DFT results

Calculations on an ordered monolayer of the thiol C4H10S (R-SH → RS* + ½ H2, R = butyl) on adsorbate-free Ag(111) surface (3.97 molecules per nm², 2 per cell) with rev-vdW-DF2 (remark: without the metal adatoms that real thiolates bind) yield a number of tail bonds in the gauche conformation of 0 per cell, an average number of molecule–surface bonds of 2.5 per molecule and an avg. bond length, adsorbate S to substrate Ag of 2.61 Å.
With transition-state theory on r2SCAN+rVV10, we obtain for the reaction Hf(OtBu)4 → Hf(OtBu)3* + OtBu* (Hf(OtBu)4 = tetrakis(tert-butoxo)hafnium) at a full inhibitor layer of butanethiol (bound by BuSH → C4H9S* + ½ H2; 5.7 per nm²), less one molecule per cell, on Ru(0001) (clean surface) (1.57 nm² cell, gas at 10 Pa) (remark: not checked against measurements; from a constrained structure, not a true saddle; the final products' energy is unknown; the inhibitors move aside, over an unknown barrier; with estimated vibrations) a log10(net TOF / s⁻¹) at 150 °C, without competing reactions of -76.2, a log10(net TOF / s⁻¹) at 250 °C, without competing reactions of -62.7 and a log10(net TOF / s⁻¹) at 350 °C, without competing reactions of -53.4.
Calculations on the formation of Al(CH3CH(CH2)CH3)Br* and Br* from Al(CH3CH(CH2)CH3)Br2* on the Al3Ti(110) surface terminated by aluminum with rev-vdW-DF2 (remark: this method missed its lab check; the top lies below the separated reactants or products) yield an intrinsic activation energy of the surface step, from the adsorbed reactant of 0.10 eV and a transition-state energy relative to the gas-phase reactant of -1.91 eV.
With ωB97M-V//ωB97X-D3(BJ), we obtain for the gas-phase dissociation Ga(CH2tBu)Cl2 → GaCl2 + CH2tBu (remark: not checked against measurements) an energy required to break the bond at T = 0 K of 3.16 eV.
With r2SCAN+rVV10, we obtain for one Cr atom on free-standing pristine hexagonal bilayer SiO2 (remark: this method missed its lab check) an E_sheet + E_free atom − E_sheet+atom at the most stable site of 0.17 eV, a transition-state energy for penetration relative to the free atom of 0.46 eV, a most favourable site energy per Cr atom relative to bulk Cr of 3.58 eV and an energy at the through-sheet saddle point with respect to bulk chromium of 4.21 eV.
With RPBE on rescaled r2SCAN geometries, we obtain for B trapped at a vacancy in Cu (Fm-3m) (remark: not checked against measurements) a common logarithm of the vacancy content per matrix atom that puts half of the B in B–vacancy complexes at 100 °C of -10.3, a common logarithm of the vacancy content per matrix atom that puts half of the B in B–vacancy complexes at 400 °C of -6.7 and a common logarithm of the vacancy content per matrix atom that puts half of the B in B–vacancy complexes at 800 °C of -5.0.
With r2SCAN on HSE06 geometries, we obtain for a vacancy of O next to a vacancy of Zn in wurtzite ZnO (P63mc) (charge +2, spin 1, about Cs symmetry, nucleus: O with 4 Zn at 1.95 to 1.98 Å, 3.04 Å from the atom with the most spin, mean of 2 alike, the higher in isotropic coupling's size of 2 such) a ¹⁷O quadrupolar coupling constant C_Q of -0.70 MHz and a N↑ − N↓ in the atom's Voronoi cell of 0.045 electrons.
Calculations on a Cd_Si center in alpha-silicon nitride (on the 6c site with 4 N neighbours at a mean 1.73 Å) with DFT-r2SCAN yield a d_min(Cd–N), q = 0 of 2.04 Å, a Cd displacement from the ideal lattice site, charge state 0 of 0.06 Å, a d_min(Cd–N), q = -1 of 2.06 Å, a Cd displacement from the ideal lattice site, charge state -1 of 0.05 Å, a d_min(Cd–N), q = -2 of 2.08 Å and a Cd displacement from the ideal lattice site, charge state -2 of 0.07 Å.
Calculations on Ti adsorbed on free-standing single-layer h-BN with r2SCAN+rVV10 + SOC (remark: the electrons may not be bound; such values missed their lab check) yield an ε(0/−1) − E_v of 5.35 eV and an absolute (0/-1) transition level (vacuum level = 0) of -0.69 eV.
Calculations on interstitial N paired with Cu substituting for Al in aluminum (Fm-3m) (108-site supercell, 2.00 Å apart, sharing no host neighbours, N beside 3 Al) with RPBE on rescaled r2SCAN geometries (remark: not checked against measurements; takes r2SCAN's k-mesh correction, which is too large for this functional) yield a binding energy (positive for attraction) of -0.517 eV.
Calculations on Ge–Ge bond cleavage by water in the Ge cluster model GeH(GeH3)(OH)-GeH3 in the aqueous phase (3 further explicit waters, in pure water, direct path with no adduct) with ωB97M-V/C-PCM//B3LYP-D4 (remark: this method missed its lab check; in ωB97M-V/SMD it lies below a neighboring minimum, so is no barrier from that side) yield a Gibbs energy ΔG of transition state 2 (transfer of hydrogen) relative to the infinitely separated reactants at 25 °C of 130.8 kJ/mol.
Calculations on a Ga atom (bonded to 3 O at 1.78 to 1.92 Å and 1 N at 1.97 Å; 2.5 Å from the defect's centre; 1.2 Å into the amorphous SiO2 from the interface at the N face (000-1) of GaN) at interstitial H (charge +1; 3.6 Å into the amorphous SiO2 from the interface at the N face (000-1) of GaN) in a stack of SiO2/GaN structure with polar interfaces with PBEsol ΔSCF on HSE06 geometries (remark: atoms' shifts narrowly missed their lab check; one small model of the interface) yield a Ga 2p CLS vs. the same atom with the defect absent of 1.18 eV, an initial-state component of the Ga 2p CLS vs. the same atom in the defect-free cell of 1.23 eV and a screening part of the defect-induced Ga 2p core-level shift (same atom, with vs. without the defect) of -0.05 eV.
Calculations on the gas-phase reaction BiMe3 + HF → BiMe2F + CH4 with PBE0-D3(BJ) yield a magnitude of the imaginary frequency at the transition state of 1058 cm⁻¹, a breaking F-H bond length in the transition state of 1.253 Å, a breaking Bi-C bond length in the transition state of 2.593 Å, a d_TS(C-H), forming bond of 1.303 Å and a d_TS(Bi-F), forming bond of 2.421 Å.
Calculations on the gas-phase reaction HfCl3(OEt) → HfHCl3 + MeCHO with ωB97M-V//PBE0-D3(BJ) (remark: not checked against measurements; the saddle lies below the separated products) yield a H_TS − H_reactants at 298 K, single step of 209.1 kJ/mol, a Gibbs activation energy of the one-step reaction at 298 K and 1 bar of 210 kJ/mol, a Gibbs activation energy of the one-step reaction at 500 K and 1 bar of 209 kJ/mol and a Gibbs activation energy of the one-step reaction at 700 K and 1 bar of 209 kJ/mol.
With r2SCAN with HSE06 band edges, we obtain for an As_i center in alpha-germanium (remark: a lower state may be missing; this method missed its lab check) a highest stable defect charge state of 1 e and a lowest stable charge state of -1 e.
With PBE0-D3(BJ), we obtain for the gas-phase reaction S(NEt2)2 → S(NHEt)(NEt2) + C2H4 a magnitude of the imaginary frequency at the transition state of 900 cm⁻¹, a breaking C-H bond length in the transition state of 1.766 Å, a breaking N-C bond length in the transition state of 1.561 Å and a d_TS(N-H), forming bond of 1.129 Å.